Computed values

Compound & Symmetry & System & Functional & Remark & Top optical phonon [cm-1] & lab value \\
\hline
LaIrP & I4$_1$md & - & r²SCAN & without LO-TO splitting & 332 & - \\
PdAl$_2$ & Fm-3m & +3.6% biaxial strain in the (001) plane, other dimensions held & optB88-vdW & without LO-TO splitting & 251 & - \\
Ru$_3$Sn$_2$Si & Cmmm & - & SevenNet-l3i5 (machine-learned potential) & doubtful: it relaxed to a cell whose proportions differ from the given one's by over 8%; without LO-TO splitting & 341 & - \\
MgHg$_2$Se$_2$Te & Imm2 & - & vdW-DF-cx & without LO-TO splitting & 291 & - \\
Sn3SeTe2 & P3m1 & - & r²SCAN & without LO-TO splitting & 147 & - \\
In$_3$AlNP$_3$ & Cm & - & PBEsol & without LO-TO splitting & 477 & - \\
SrZnPdGe$_2$ & I-4m2 & - & PBEsol & without LO-TO splitting & 210 & - \\
Sc$_3$AsS$_2$Se$_4$ & Cm & - & MACE-MPA-0+D3(BJ) (machine-learned potential) & without LO-TO splitting & 300 & - \\
NbAu$_2$Zn$_3$ & P4/mmm & - & PET-OMat-S (machine-learned potential) & without LO-TO splitting & 204 & - \\
LiRhTe$_2$ & R-3m & - & r²SCAN & without LO-TO splitting & 196 & - \\
HfWPtS$_6$ & P3m1 & - & r2SCAN+rVV10 & without LO-TO splitting & 360 & - \\
V$_4$GaSnC$_2$ & P-6m2 & - & PET-MAD-S 1.6 (machine-learned potential) & without LO-TO splitting & 658 & - \\
LiSnP & P6$_3$mc & - & PBEsol & without LO-TO splitting & 298 & - \\
CoIrGe$_2$ & Pmn2$_1$ & -2% uniaxial strain along [010] & r²SCAN & without LO-TO splitting & 287 & - \\
alpha-cristobalite GeO$_2$ & - & -0.5% biaxial strain in the (100) plane & PBEsol & without LO-TO splitting & 909 & unstrained GeO2 (rutile, P42/mnm): highest zone-centre phonon = 870 cm⁻¹ (single crystal, B2g, Raman) \\
ordered Mg$_{0.2}$Hg$_{0.6}$Zn$_{0.2}$Te & R3m & +1.2% uniaxial strain along [11-20] & MACE-MPA-0 (machine-learned potential) & without LO-TO splitting & 245 & - \\
Sc4Al2CN & P-3m1 & - & PBEsol & without LO-TO splitting & 563 & - \\
LuTaS4 & P2/c & - & MACE-MPA-0 (machine-learned potential) & without LO-TO splitting & 387 & - \\
NaSbO2 & C2/c & - & PBEsol & without LO-TO splitting & 580 & - \\
CsLiSnBr$_4$Cl$_2$ & C2 & - & PBEsol & without LO-TO splitting & 291 & - \\
InGa$_4$N$_2$As$_3$ & R3m & at 1.5 GPa & PBEsol & without LO-TO splitting & 612 & - \\
epsilon-TiO & - & +4.5% biaxial strain in the (0001) plane, other dimensions held & PBEsol & without LO-TO splitting & 498 & - \\
KMgSbCl$_6$ & P312 & - & r2SCAN+D3(BJ)-ATM & without LO-TO splitting & 293 & - \\
Ti$_4$Fe & I4/m & - & PBEsol & without LO-TO splitting & 283 & - \\
ZrPbO$_4$ & I-4m2 & - & PBEsol & without LO-TO splitting & 644 & - \\
SrLiIn$_4$Pd$_2$ & Immm & - & r²SCAN & without LO-TO splitting & 435 & - \\
ordered Al$_{0.5}$In$_{0.5}$P$_{0.25}$As$_{0.25}$Sb$_{0.5}$ & Fmm2 & -1% uniaxial strain along [100] & PET-OMat-S (machine-learned potential) & without LO-TO splitting & 356 & - \\
In2AlBAs4 & Amm2 & at 2 GPa & PET-OMAD-S (machine-learned potential) & without LO-TO splitting & 548 & - \\
ordered Mg$_{0.5}$Cd$_{0.25}$Hg$_{0.25}$Te & I-4 & - & SevenNet-0 (machine-learned potential) & without LO-TO splitting & 240 & - \\
Ca$_2$Pt$_2$Cd & Immm & - & r²SCAN & without LO-TO splitting & 219 & - \\
Zn$_7$SeTe$_6$ & R3m & - & r²SCAN & without LO-TO splitting & 222 & - \\
Cs$_3$Au$_2$I & Immm & on the lattice of Cs3Au2Br & r²SCAN & without LO-TO splitting & 101 & - \\